Calculated properties

Crystal; Space group; Functional; Magnetization M [μB per atom]
WCuBa2O6; No. 139; r²SCAN; 0.0
BaAl2S4; I422; r²SCAN+rVV10; 0.0